first TS of Ge-Si cleavage (SiGe cluster model GeH$_2$(SiH$_3$)-SiH$_3$, etching species F⁻, aqueous), 1 further explicit water, etchant at 1 mol/L, direct path with no adduct; at this point: Ge-F forms, Ge-O forms and Ge-Si breaks; ωB97M-V/SMD//B3LYP-D4; Ge-Si Wiberg bond order (bond to the leaving group) 0.03; intrinsic atomic orbital charge on the central Ge 0.70 e; intrinsic atomic orbital charge on the leaving Si -0.29 e
reaction MoCp2Cl2* → MoCpCl2* + (Cp)* on Mo(110) precovered with 9.1 NH per nm², supercell area of 1.75 nm²; RPBE//rev-vdW-DF2 (remark: the layer has a lower arrangement that the search missed; the layer rearranges into a higher form than its reference, and a lower one may exist; any barrier to entering the layer is left out; only an estimate, as no saddle converged); energy of the transition state relative to the gas-phase reactant 1.55 eV
the reaction Rh(acac)(cod)* → Rh(cod)* + acac* on Rh(111) precovered with 10.2 Si per nm², 1.57 nm² cell, acac: acetylacetonate, cod: 1,5-cyclooctadiene; rev-vdW-DF2 (remark: this method missed its lab check on clean surfaces' barriers; only an estimate, as no saddle converged; it binds differently on the clean surface; the clean surface's value is doubtful); energy of the transition state less that on the clean surface, both relative to the gas -1.05 eV
hydroxylated hexagonal La$_2$O$_3$(0001) surface with 10.0 OH/nm², reaction O-H* + O-ZrCl3* → (O)2ZrCl2* + HCl (later ligand exchange; following O-H* + ZrCl4 → O-ZrCl3* + HCl; the grafted Zr is bonded to one O and two OH of the surface), 1.20 nm² supercell; r²SCAN+rVV10 (remark: may be largely strain; other bonds change too); zero-point correction to the reaction energy (to the separated products) -0.16 eV
bare Si(111), with adatoms and rest atoms (2×2), surface Si atom (bonded to 3 Si, and to O of the adsorbate; 0.2 Å above the adsorbate-free surface's top heavy atom) beside reacted acetic acid (inserted into a surface Si-Si bond), coverage 0.65 per nm²; r²SCAN on r²SCAN+rVV10 geometries (remark: the real surface's full reconstruction is left out; other products may be lower); Bader charge of Si (ground state) 0.95 e; Bader charge of Si (with the core hole, counting its charge) 0.39 e
reactant complex of the gas-phase reaction MoCp2 + Si(OOH)(OSiH3)3 → MoH(OOSi(OSiH3)3)Cp2, triplet; second reactant: a molecular model of a hydroperoxide; surface modeled: silica; PW6B95-D3(BJ)//ωB97X-D3(BJ) (remark: not checked against measurements); enthalpy at 298 K relative to the separated reactants -45.6 kJ/mol
GaAs, (H$_{\mathrm{i}}$–Ga$_{\mathrm{As}}$) defect complex, total magnetization (μB): 0 for q = +1, 1 for q = 0; DD-r²SCAN (remark: the spin is unsure; from an extrapolated curve; such values missed their lab check); relaxation energy (charge +1, from the geometry of charge 0) 0.14 eV; Huang Rhys factor (charge +1, from the geometry of charge 0) 12
the reactant complex of the gas-phase protolysis RhCl3 + (CH3)2NNH2 → Rh(CH3N(CH3)NH)Cl2 + HCl, singlet; PBE0-D3(BJ)//ωB97X-D3(BJ) (remark: not checked against measurements; a ground state's spin is unsure); enthalpy at 298 K relative to the separated reactants -189.2 kJ/mol
orthorhombic (Pca2_1) ZrO$_2$(111) ferroelectric capacitor with Ru(0001) electrodes at zero bias, 6 cation planes thick, hcp Ru strained to fit the film, abrupt single-domain model, polarization counted from cubic fluorite, polarized from bottom to top, with one O vacancy just above cation plane 5 from the bottom (by its place in the cubic fluorite), on a site that is fourfold in the bulk, one per 46 Å², neutral cell, planes counted from the interface that the polarization points away from; r²SCAN+rVV10 (remark: not checked against measurements); out-of-plane polar cation-anion offset in cation plane 1 0.13 Å; out-of-plane polar cation-anion offset in cation plane 2 0.15 Å; out-of-plane polar cation-anion offset in cation plane 3 0.15 Å; out-of-plane polar cation-anion offset in cation plane 4 0.16 Å; out-of-plane polar cation-anion offset in cation plane 5 0.15 Å; out-of-plane polar cation-anion offset in cation plane 6 0.46 Å
the aqueous cleavage of the Ti-O bond of TiF3-OSi(OH)3 (a cluster model of a silicate of Ti) by water, 3 further explicit waters, in pure water, hydrolysis; ωB97M-V/C-PCM//B3LYP-D4 (remark: this method missed its lab check; no saddle was found, so a constrained structure stands in for it; includes the metal's uptake of water; the metal may hold too few waters; forms with a further bridge, which can be much lower, were left out); Gibbs energy of the transition state relative to the separated reactants (Ti-O breaks, 25 °C) -6.1 kJ/mol
amorphous ternary oxide containing indium and gallium in a mole ratio of 2 to 1, In atom (bonded to 6 O; 3.74 Å from the defect) at an O vacancy (charge +2; the missing O was bonded to 4 In; nearest metals In at 2.1 Å, In at 2.2 Å, In at 2.4 Å, In at 2.7 Å and In at 3.2 Å); LAK on r²SCAN geometries (remark: such values missed their lab check, which had only other elements; a learned potential made the glass); quadrupole coupling C_Q of ¹¹⁵In 277 MHz
beta-Ga2O3 (space group C2/m), Li on Ga's site next to Zr on Ga's site, charge +1, spin 1, on the Ga site with 4 O at a mean 1.84 Å and the Ga site with 6 O at a mean 2.00 Å, about C1 symmetry, nucleus: Ga with 6 O at 1.92 to 2.09 Å, 2.02 Å from the atom with the most spin; PBEsol on HSE06 geometries (remark: the isotropic part lacks core polarization); isotropic ⁶⁹Ga hyperfine coupling a -34.5 MHz; axial ⁶⁹Ga hyperfine coupling b (A∥ = a + 2b) -0.25 MHz
Pca2₁ Hf$_{0.5}$Zr$_{0.5}$O$_2$ with Al on 3.12% and P on 3.12% of the cation sites, cell and ions relaxed to zero stress, single Hf$_{15}$Zr$_{15}$AlPO$_{64}$ SQS cell; r²SCAN+rVV10; mean Born effective charge of Al 3.46 e; mean Born effective charge of Hf 5.22 e; mean Born effective charge of Zr 5.27 e; mean Born effective charge of P 4.07 e; mean Born effective charge of O -2.58 e
the product complex of the gas-phase abstraction Ni(Me-amd)2 + OH → Ni(CH3NC(CH3)NCH2)(Me-amd) + H2O, doublet; Me-amd: N,N'-dimethylacetamidinate; PW6B95-D3(BJ)//ωB97X-D3(BJ) (remark: not checked against measurements); enthalpy at 298 K relative to the separated reactants -172.3 kJ/mol
amorphous In-Ga-Zn oxide (In:Ga:Zn = 4:1:1), O atom (bonded to 2 In and 1 Ga; 3.52 Å from the defect) at interstitial H (charge +1; as a hydroxyl; nearest metals Zn at 2.3 Å, Ga at 2.5 Å, In at 2.6 Å, In at 3.4 Å and In at 3.4 Å); r2SCAN (remark: not checked against measurements; a learned potential made the glass; includes a lasting rearrangement of the glass; without the cell's charged background, about 0.2 eV higher per unit of positive charge; with the core hole its sign may differ); initial-state O 1s binding-energy shift (relative to its element's mean in the defect-free film) -0.36 eV; initial-state O 1s binding-energy shift (relative to the same atom without the defect) -0.26 eV
Pca2₁ ZrO$_2$ with Si on 3.12% and Ti on 3.12% of the cation sites, cell and ions relaxed to zero stress, single Zr$_{30}$SiTiO$_{64}$ SQS cell, single-domain state, 1 along the long axis, 3 along P measured from the fluorite phase; HSE06 (remark: not checked against measurements; the polar phase is strongly distorted; functionals disagree widely); piezoelectric constant d33 -2.3 pm/V; piezoelectric constant d33,f of a clamped film (along c) -4.17 pm/V
β-Si$_3$N$_4$(0001) surface terminated with 6.0 NH$_2$ and 6.0 NH per nm², loss peak (mostly the N-H stretch of weakly hydrogen-bonded NH bonded to two Si) in the infrared difference spectrum (after less before, reacting groups only, field normal to the surface, 20 cm-1 line width) of the step Ru(chd)(CO)3 → Ru(chd)(CO)2* + CO (chd = 1,3-cyclohexadiene), 1.5 nm² surface cell; r²SCAN+rVV10 (remark: such values missed their lab check in r2SCAN+rVV10; the product may have lower forms); harmonic wavenumber 3397 cm-1
aqueous reaction Si(NHSiH$_3$)$_2$(NH$_2$)-NHSiH$_3$ + H$_2$F$_3$⁻ (Si–N scission, SiN_x cluster model), plus 3 explicit H2O, etchant conc. 1 M, proceeding associatively; ωB97M-V/C-PCM//B3LYP-D4 (remark: this method missed its lab check); Gibbs energy of the reactant complex relative to the separated reactants (25 °C) 12.2 kJ/mol; Gibbs energy of the first transition state relative to the separated reactants (Si-F forms, 25 °C) 36.3 kJ/mol; Gibbs energy of the first intermediate relative to the separated reactants (adduct, 25 °C) -27.1 kJ/mol; Gibbs energy of the second transition state relative to the separated reactants (2 H transfers, 25 °C) 15.8 kJ/mol; Gibbs energy of the second intermediate relative to the separated reactants (adduct, 25 °C) -3.6 kJ/mol; Gibbs energy of the third intermediate relative to the separated reactants (adduct, 25 °C) -7.4 kJ/mol
gaseous Co(EtCp)F, name: (ethylcyclopentadienyl)fluorocobalt; B2GP-PLYP-D3(BJ)//ωB97X-D3(BJ) (remark: not checked against measurements; a ground state's spin is unsure); adiabatic ionization energy 8.26 eV
bare (001)-oriented monoclinic WO$_3$ surface, ordered monolayer of the thiol C6HF5S (R-SH → RS* + H*, R = pentafluorophenyl, H* on a surface anion), molecules packed at 1.84 per nm², 1 to a cell; BEEF-vdW on rev-vdW-DF2 geometries (remark: not checked against measurements; protons moved, so the layer isn't quite the equation's product); reaction energy per molecule (from the uncoated surface and the gas, negative if favourable) -0.59 eV
OsSi (space group Pm$\bar{3}$m), free-standing [100] nanowire (d = 0.81 nm), wire stoichiometry Os$_6$Si$_6$, 12 atoms in the 1D unit cell, temperature 300 K, axial current flow; PBEsol on rescaled r²SCAN geometries (remark: not checked against measurements; functionals differ widely on its moments; its moments gain little, and may vanish with more k-points); ballistic conductance (Fermi level shifted by -0.2 eV) 5.75 G₀; ballistic conductance (Fermi level shifted by -0.1 eV) 5.50 G₀; ballistic conductance (Fermi level shifted by +0.1 eV) 5.97 G₀; ballistic conductance (Fermi level shifted by +0.2 eV) 6.13 G₀
short-circuited Pt(111)/wurtzite Al$_{0.67}$Sc$_{0.33}$N(0001)/Pt(111) capacitor, 8 cation planes thick, ordered alloy with zigzag chains of the rarer cation, fcc Pt strained to fit the film, abrupt single-domain model, polarized from bottom to top, with one N moved from the film's outermost layer into the electrode at the bottom interface, one per 55 Å², neutral cell, planes counted from the interface that the polarization points away from; r²SCAN+rVV10 (remark: not checked against measurements; an electrode reconstructed); out-of-plane polar cation-anion offset in cation plane 7 0.51 Å; out-of-plane polar cation-anion offset in cation plane 8 0.56 Å
Co (space group Fm$\bar{3}$m), under (111)[1$\bar{1}$0] shear, all other stress components relaxed; RPBE (remark: the same calculation in PBEsol missed its lab check); ideal shear strength (first peak of the true stress) 4.80 GPa
hydroxylated monoclinic HfO$_2$(001) surface (7.6 bridging OH/nm²), surface O atom (bonded to 2 Hf, and to Ta of the adsorbate; 0.6 Å below the adsorbate-free surface's top heavy atom; one of 2 alike) beside the adsorbed product of the step O-H* + Ta(NtBu)(NEt2)3 → O-Ta(NtBu)(NEt2)2* + HNEt2, surface concentration Γ = 0.95 nm⁻²; r²SCAN ΔSCF on r²SCAN+rVV10 geometries (remark: its lab check passed, but had no case like this; the product may have lower forms); core-level O 1s binding energy (from the vacuum level of the adsorbate-free surface, calibrated to one measured line) 534.88 eV; core-level O 1s binding-energy shift (relative to the substrate's own line) -0.42 eV; initial-state part of the O 1s shift (relative to the substrate's own line) -0.39 eV; final-state (screening) part of the O 1s shift (relative to the substrate's own line) -0.03 eV